Simulation summary

* Al3Co(111) slab (Pm-3m), film 10.8 angstroms in thickness: PW91 (remark: doubtful: it includes the strain energy of another functional's geometry) surface energy 0.64 J/m²